formula	symmetry	system	theory	remark	result
MoSi2	I4/mmm	cleavage fracture on a (001) plane decorated with Zr_Mo substitutional defects, C11b structure, 2.44 Zr per nm² or 1 per 4 primitive cells of the plane, neutral cell, cut between atomic planes 1.33 Å apart, with Si outermost on both sides, with Zr on the relaxed surface after cleaving	DFT (r2SCAN)	-	net Bader charge of zirconium 1.40 e; shortest zirconium-silicon distance 2.626 angstrom; height of zirconium relative to the outermost substrate atom -0.81 angstrom
clean Cu(111)	-	Zr atom (bonded to 4 N, and to Cu of the surface) of intact adsorbed Zr(NEtMe)4, coverage 0.67 per nm²	r2SCAN on r2SCAN+rVV10 geometries	-	Bader effective charge of zirconium in the ground state 2.28 e; Bader charge of Zr with the core hole (hole charge included) 2.09 e; ΔN_Bader of the adsorbate (core-hole state minus ground state, overestimates charge transfer) 0.75
clean m-ZrO2(-111)	-	surface Zr atom (bonded to 6 O, and to Cl of the adsorbate; 1.4 Å below the adsorbate-free surface's top heavy atom; one of 3 alike) beside intact adsorbed Si2Cl6, coverage 0.75 per nm²	r2SCAN on r2SCAN+rVV10 geometries	at best metastable, as a reacted form is lower	Bader effective charge of zirconium in the ground state 2.63 e; Bader charge of Zr with the core hole (hole charge included) 2.66 e; CLS_max − CLS_min for Zr 3d5/2 over like atoms (initial state) 0.07 eV
ZrHfO4	Pc	Ta_Hf-Ga_Hf, polar orthorhombic phase, Hf and Zr in alternate (001) planes, charge -2	DFT (r2SCAN)	-	Bader charge of one Zr atom 3.0 Å from the defect center 2.60 e; O Bader charge averaged over 2 atoms located 3.1 Å from the center of the defect -1.31 e; Bader charge of one O atom 3.5 Å from the defect center -1.32 e; Bader charge of one O atom 3.6 Å from the defect center -1.29 e; Bader charge of one O atom 3.7 Å from the defect center -1.31 e; Bader charge of one O atom 3.8 Å from the defect center -1.32 e
TaB2	P6/mmm	Zr migration by the vacancy mechanism, on Ta's site, paired with a vacancy of Ta	DFT (r2SCAN)	-	QTAIM (Bader) net atomic charge of Zr at the saddle point 1.53 e; Zr magnetic moment at the saddle point 0 μB; V_rel (saddle point) 5.1 Å³; shortest Zr-B interatomic distance at the saddle point 2.18 angstrom; shortest Zr-Ta interatomic distance at the saddle point 2.79 angstrom
single Zr atom on S-deficient freestanding monolayer 1T-ZrS2, one S atom removed from the top surface	-	where it lands from above	r2SCAN+rVV10	-	Zr Bader charge 1.01 e; site-projected moment of Zr (Hirshfeld scheme) 0.00 μB; net spin moment 0.0 μB; r_min(Zr–S) 2.43 angstrom; nearest-neighbour Zr-Zr distance 3.08 angstrom
W-site Zr in amorphous W4N	-	mean over sites	DFT (r2SCAN)	a learned potential made the glass	Zr Bader charge 1.38 e; QTAIM atomic volume of Zr 12.8 Å³; magnetic moment of Zr 0 μB; nearest-neighbour distance from Zr 2.45 angstrom
Si0.5Ge0.5(100) surface with OH bound to the Si atom and H to the Ge atom of each dimer, on alternating sides of the row	-	Zr atom (in C8H25N4Zr; bonded to 4 N, and to O of the surface) of reacted Zr(NMe2)4 (turned into C8H25N4Zr (with H from the slab, on O)), coverage 0.82 per nm²	r2SCAN on r2SCAN+rVV10 geometries	one random arrangement of the alloy; other products may be lower	Bader effective charge of zirconium in the ground state 2.44 e
hydroxylated hexagonal La2O3(0001) surface at a coverage of 10.0 OH nm⁻²	-	Zr atom (in C4H13N2OZr; bonded to 2 N and O, and to 3 O of the surface) of the adsorbed product of the step O-Zr(NMe2)3* + H2O → O-Zr(NMe2)2(OH)* + HNMe2 (earlier: Zr(NMe2)4 binds at O-H and loses NMe2 as HNMe2), coverage 0.83 per nm²	r2SCAN on r2SCAN+rVV10 geometries	one of several forms of this termination; the surface is metastable, as it has a lower form; the product may have lower forms; a little less sure, as it converged slowly	Bader charge of Zr with the core hole (hole charge included) 2.55 e; ΔN_Bader of the adsorbate (core-hole state minus ground state, overestimates charge transfer) 0.40
Zr single atom + 2 V_S2 (adjacent columns) in free-standing 1H-WS2 monolayer	-	where it lands	r2SCAN+rVV10	-	Zr Bader charge 1.31 e; site-projected moment of Zr (Hirshfeld scheme) 0.00 μB; net spin moment 0.0 μB; r_min(Zr–S) 2.64 angstrom; r_min(Zr–W) 2.67 angstrom
excess Zr atom in non-crystalline Zr41Si11N48	-	relaxed from the largest voids, mean over sites	DFT (r2SCAN)	a learned potential made the glass	q_Bader(Zr) at the lowest-barrier saddle point 1.71 e; Bader atomic volume of Zr at the saddle point of the lowest-barrier jump 15.0 Å³; local moment on the Zr atom at the top of the lowest migration barrier 0 μB; nearest-neighbor distance of Zr at the saddle point of the lowest-barrier hop 2.12 angstrom